First-principles data

Compound  Space group  System  Functional  Remark  Result
Nb (001)  Cccm  14.4 Å film  DFT (r2SCAN)  -  density of states within about 0.2 eV of the Fermi level 1.097 states/eV per atom
Al1 Mg1 Zr1 (10-10)  P-62m  20.4 Å film  r2SCAN+rVV10  -  density of states within about 0.2 eV of the Fermi level 0.672 states/eV per atom
FePt2Au  -  (11-20) film, about 8 Å thick, with Li for the outermost Au  DFT-LDA  -  density of states within about 0.2 eV of the Fermi level 0.817 states/eV per atom; spin polarisation near the Fermi level -33.89 %; largest spin moment on one atom 3.095 μB
Pd1 Pt4 Zn5 (110)  P4/mmm  4.0 Å film  hybrid DFT (HSE06)  -  density of states within about 0.2 eV of the Fermi level 0.235 states/eV per atom
Ge1 Ta1 Te4  Cmc2₁  free-standing 2D crystal, 1 layer  DFT (r2SCAN)  doubtful  density of states within about 0.2 eV of the Fermi level 0.410 states/eV per atom
Nb1 Pd1 Ta1 (100)  P4/nmm  8.2 Å film  DFT (r2SCAN)  -  density of states within about 0.2 eV of the Fermi level 0.870 states/eV per atom
Co1 Hf2 Si2 (010)  C2/m  5.8 Å film  DFT (PBEsol)  -  density of states within about 0.2 eV of the Fermi level 1.008 states/eV per atom
Cu1 Ir1 Mg3 (100)  Cmcm  4.4 Å film  DFT (PBEsol)  doubtful  density of states within about 0.2 eV of the Fermi level 0.587 states/eV per atom
Au6Ag5Cu  Immm  (001) surface, 12.1 Å film  HSE12s  doubtful  density of states within about 0.2 eV of the Fermi level 0.261 states/eV per atom
Zr3PtN  Cmcm  (110) surface, 6.4 Å film  DFT (r2SCAN)  -  density of states within about 0.2 eV of the Fermi level 0.627 states/eV per atom
Ga2 N1 Y4  -  (001) slab, about 15 Å thick (on the ordered crystal's own axes), with In for the outermost Y  DFT (r2SCAN)  doubtful  density of states within about 0.2 eV of the Fermi level 0.349 states/eV per atom
Pd5Ag  Cmmm  (010) surface, 5.9 Å film  hybrid DFT (HSE06)  doubtful  density of states within about 0.2 eV of the Fermi level 0.718 states/eV per atom
Ga1 Pd2 Sn1 Sr1 (100)  P4/nmm  6.9 Å film  DFT (PBEsol)  -  density of states within about 0.2 eV of the Fermi level 0.633 states/eV per atom
LaAuSi  P-6m2  (11-20) surface, 8.6 Å film  DFT (PBEsol)  -  density of states within about 0.2 eV of the Fermi level 0.662 states/eV per atom
Nb2W3Mo4  P-3m1  -  DFT (PBEsol)  -  density of states within about 0.2 eV of the Fermi level 0.496 states/eV per atom; shear modulus (Hill average) 123.1 GPa; Young's modulus (Hill average) 321.1 GPa; elastic constant C11 432.6 GPa; elastic constant C12 186.4 GPa; elastic constant C13 206.8 GPa
LaYCo2  Amm2  (010) surface, 10.0 Å film  DFT (r2SCAN)  -  density of states within about 0.2 eV of the Fermi level 0.910 states/eV per atom